Calculated properties

Compound	Functional	Remark	Result
Fe–W–P glass (64 at.% Fe, 15 at.% W and 21 at.% P)	r2SCAN	a learned potential made the glass	mass density 9.341 g/cm³; mean coordination 12.0; average distance between bonded atoms 2.596 Å; E<sub>form</sub> -0.0155 eV per atom
amorphous Al<sub>0.5</sub>La<sub>0.45</sub>Si<sub>0.05</sub>O<sub>x</sub>	a learned potential	-	mass density 4.621 g/cm³; number density n 69.06 atoms/nm³; average coordination number of the cations 5.412
amorphous Zr<sub>0.39</sub>Al<sub>0.31</sub>Hf<sub>0.3</sub>O<sub>x</sub>	r2SCAN+rVV10	a learned potential made the glass	mass density 6.194 g/cm³; Young's modulus 145 GPa; average coordination number of the cations 5.84; average distance between bonded atoms 2.043 Å; E<sub>form</sub> -3.55 eV per atom
amorphous Ge31Si5Se56.3Te7.7	a learned potential	-	mass density 4.170 g/cm³; number density n 32.11 atoms/nm³; mean coordination number ⟨r⟩ 2.727
amorphous Ta<sub>0.4</sub>Zr<sub>0.3</sub>Hf<sub>0.18</sub>Ti<sub>0.12</sub>O<sub>x</sub>	r2SCAN+rVV10	a learned potential made the glass	mass density 7.138 g/cm³; Young's modulus 122 GPa; average coordination number of the cations 6.23; average distance between bonded atoms 2.055 Å; E<sub>form</sub> -3.37 eV per atom
amorphous Ge–As–Te–Se (14 at.% Ge, 25 at.% As, 12.8 at.% Te and 48.2 at.% Se)	a learned potential	-	mass density 4.343 g/cm³; number density n 31.40 atoms/nm³; mean coordination number ⟨r⟩ 2.55
amorphous Zr–Nb–Cu–N (52 at.% Zr, 22 at.% Nb, 16 at.% Cu and 10 at.% N)	r2SCAN	a learned potential made the glass	mass density 7.120 g/cm³; mean coordination 11.8; average distance between bonded atoms 2.984 Å; E<sub>form</sub> -0.254 eV per atom
amorphous indium tin zinc oxide (In<sub>0.54</sub>Sn<sub>0.25</sub>Zn<sub>0.21</sub>O<sub>1.52</sub>)	r2SCAN+rVV10	a learned potential made the glass	mass density 6.681 g/cm³; Young's modulus 111 GPa; average coordination number of the cations 5.43; average distance between bonded atoms 2.109 Å; E<sub>form</sub> -1.74 eV per atom
amorphous Sn<sub>0.45</sub>In<sub>0.35</sub>Zr<sub>0.14</sub>Ge<sub>0.06</sub>O<sub>x</sub>	r2SCAN+rVV10	a learned potential made the glass	mass density 6.424 g/cm³; Young's modulus 122 GPa; average coordination number of the cations 5.82; average distance between bonded atoms 2.092 Å; E<sub>form</sub> -2.04 eV per atom
amorphous Ti71La18Nb11 oxide	r2SCAN+rVV10	a learned potential made the glass	mass density 4.638 g/cm³; Young's modulus 117 GPa; average coordination number of the cations 6.19; average distance between bonded atoms 2.089 Å; E<sub>form</sub> -3.37 eV per atom
amorphous aluminum boron oxide (B/(Al+B) = 0.5)	r2SCAN+rVV10	a learned potential made the glass	mass density 2.547 g/cm³; Young's modulus 86.6 GPa; average coordination number of the cations 3.85; average distance between bonded atoms 1.638 Å; E<sub>form</sub> -2.86 eV per atom
amorphous Co83Zr17	r2SCAN	a learned potential made the glass	mass density 8.392 g/cm³; mean coordination 12.4; average distance between bonded atoms 2.623 Å; E<sub>form</sub> -0.0193 eV per atom
amorphous Sn<sub>0.43</sub>Zn<sub>0.3</sub>Al<sub>0.14</sub>Ga<sub>0.13</sub>O<sub>x</sub>	r2SCAN+rVV10	a learned potential made the glass	mass density 5.830 g/cm³; Young's modulus 117 GPa; average coordination number of the cations 5.10; average distance between bonded atoms 1.998 Å; E<sub>form</sub> -1.93 eV per atom
amorphous TaZnO<sub>x</sub> (Ta:Zn = 76:24)	r2SCAN+rVV10	a learned potential made the glass	mass density 7.565 g/cm³; Young's modulus 99.9 GPa; average coordination number of the cations 5.35; average distance between bonded atoms 1.969 Å; E<sub>form</sub> -2.81 eV per atom
amorphous Hf<sub>0.51</sub>Ta<sub>0.36</sub>Al<sub>0.13</sub>O<sub>x</sub>	r2SCAN+rVV10	a learned potential made the glass	mass density 8.153 g/cm³; Young's modulus 121 GPa; average coordination number of the cations 5.98; average distance between bonded atoms 2.035 Å; E<sub>form</sub> -3.38 eV per atom
amorphous Hf<sub>0.35</sub>Zr<sub>0.29</sub>Al<sub>0.2</sub>Y<sub>0.16</sub>O<sub>x</sub>	r2SCAN+rVV10	a learned potential made the glass	mass density 6.417 g/cm³; Young's modulus 133 GPa; average coordination number of the cations 5.92; average distance between bonded atoms 2.095 Å; E<sub>form</sub> -3.64 eV per atom